Computed values

Compound  Symmetry  expt.  Functional  Enthalpy of formation [eV per atom]
SiC  Aem2, no. 39  SiC (cubic, F-43m): formation enthalpy -66.9 kJ/mol (298 K)  DFT (PBE)  -0.04
MoPo2  P63/mmc, no. 194  -  r²SCAN+D4  0.02